| crystal | system | theory | remark | result |
|---|---|---|---|---|
| Li–I bond scission on electron attachment to gas-phase LiI giving Li⁻ and neutral I | - | ωB97M-V//ωB97X-D3(BJ) | not checked against measurements | thermodynamic threshold (T = 0 K) 3.02 eV |
| aqueous cleavage of the Si-O bond of Si(CH=CH2)(OH)2-OSiH3 (a cluster model of a low-k film or a silane's monolayer) by acid hydrolysis with H3O⁺ | 3 extra explicit H2O, [etchant] = 1 M, associative pathway | ωB97M-V/C-PCM//B3LYP-D4 | this method missed its lab check; a structure keeps a stray imaginary mode; probably too high, as the hydronium must stay beside the bond | Gibbs free energy barrier at 25 °C (largest rise from the reactants or any preceding minimum) 87.4 kJ mol⁻¹; log10 of the pseudo-first-order Eyring rate constant per bond in s⁻¹ at 25 °C and 1 mol/L etchant -2.5 |